| compound | symmetry | system | measured | method | remark | net spin moment [μB per atom] |
|---|---|---|---|---|---|---|
| CoPt4Ni8 | C2/m | - | - | GGA-PBEsol | - | 0.64 |
| Pd2Pt3Ni2 | I4mm | - | - | HSE06 hybrid DFT | - | 0.54 |
| V4S5Se2Te | P3m1 | - | - | rev-vdW-DF2 | - | 0.25 |
| YLuTi2O6 | P-3m1 | - | - | HSE06 hybrid DFT | doubtful: a missing or small moment may come from starting with too little spin, or none | 0.00 |
| FeMg6Ge2 | P-62m | -4.5% (11-20) biaxial strain | - | HSE06 hybrid DFT | - | 0.30 |
| CrAu3 | P6_3/mmc | ↑↓↑↓ spin order | - | BLYP | - | 0.00 |
| Co2PdGeSi2 | P4/mmm | pressure: 12 GPa | - | PBEsol+SOC | - | 0.16 |
| TbSF | P4/nmm | - | - | MS-B86bl | - | 2.00 |
| CoNi8 | I4/mmm | - | - | AM05 | - | 0.74 |
| MnNi2 | P2_1/m | [100] axis strained uniaxially by +1.5% | - | r2SCAN meta-GGA | doubtful: the cells may be in different spin or electronic states, so their differences needn't come from the stated change | 0.05 |
| NbMnGaC | P-6m2 | - | - | GGA-PBEsol | - | 0.24 |
| Mn5Ge3 | I4/mcm | - | Mn5Ge3 (hexagonal Mn5Si3 (D8_8) type, P63/mcm): saturation moment per atom = 1.56 μB (earlier measurement) | GGA-PBEsol | - | 1.24 |
| PuPd | Pnma | - | - | rVV10 | - | 2.80 |
| CoNi12Au3 | P4/mmm | - | - | HSE06 hybrid DFT | doubtful: the cell isn't fully relaxed | 0.82 |
| Cr2TiNbN4 | P2/m | spin-parallel state | - | DFT-LDA | - | 0.43 |
| RhPd3 | Pmmm | - | - | vdW-DF-cx | doubtful | 0.19 |